Simulation summary

TDDFT on the F centre (PBE0, in an embedded cluster) predicts that K₃Ca₂Cl₇ in No. 139 has a mean F-center absorption energy (TDDFT) of 2.26 eV, a photon energy hν of the lowest F-centre band component (TDDFT) of 2.13 eV and a F-centre absorption band splitting by time-dependent density functional theory of 0.39 eV.
r2SCAN gives LiPr₂Zn₁₆ in No. 160 an enthalpy of formation of -0.30 eV/atom.
r2SCAN gives Lu₃AlO₆ in No. 148 an optical dielectric constant calculated with r2SCAN of 3.72.
r2SCAN predicts that KPt3Ga2 in P6/mmm has an average volume per atom of 18.4 Å³/atom.
r2SCAN predicts that Rb₂₄La₇VSb₁₆O₄₈ in No. 164 has a crystal density of 4.76 g/cc, a signed distance to the hull of all other phases (positive above) of 31 meV/atom and a cohesive energy of the solid of 4.46 eV/atom.
r2SCAN predicts that wurtzite silicon carbide has a crystal density of 3.22 g/cc, a signed distance to the hull of all other phases (positive above) of -295 meV/atom and a cohesive energy of the solid of 6.44 eV/atom. Experimentally, it has a density of 3.2 g/cm³ (2H wurtzite, single crystal, X-ray density, X-ray diffraction). Experimentally, SiC (phase not stated) has a cohesive energy of 1227.7 kJ/mol.
r2SCANh predicts that Mg₁₁Zn₂₄BeO₃₆ in No. 42 has a crystal density of 4.83 g/cc and a signed distance to the hull of all other phases (positive above) of 55 meV/atom.
r2SCAN predicts that the (100) face of K₂ZnSnSe₄ in No. 121 has a surface energy γ of 0.24 J/m2.
r2SCAN gives Ag8Hg4FeGe3O16 in C2 (remark: the magnetic order is undecided) a largest site-resolved magnetic moment of 2.92 μB and a magnetic polarization J of 0.10 T.
r2SCAN predicts that Ca₃Be₂Si₄ in No. 189 has an average energy of a set of vacancies of 1.92 eV.
r2SCAN gives K₂ZnSiO₄ in No. 29 an elastic shear modulus of 32 GPa and a Young's modulus of elasticity of 83 GPa.
the study of adsorption in HSE06 (starting from r2SCAN+rVV10's structures) gives the (110) surface of In2SnSe in I-42d a HSE06 adsorption energy of H of 0.47 eV.
r2SCAN predicts that the (001) face of La₆Sn₃O₂ in No. 139 (remark: on (001), next to La and Sn) has a DFT-r2SCAN reaction barrier for N₂ dissociation starting from the free molecule and clean surface of 0.76 eV and a final-state energy for N₂ dissociation onto adjacent sites (r2SCAN) of -1.36 eV.
r2SCAN gives the (211) surface of Sr2GaO4 in I4/mmm an ionization potential (IP) of 4.65 eV.
r2SCAN predicts that Zr₃GeO in No. 63 (face: (0 1 0)) has a surface energy γ of the (010) face with its energetically favored termination of 1.58 J/m2.
r2SCAN+U gives the (01-11) surface of Sc2In4O9 in P-3c1 a surface energy γ of 1.54 J/m2.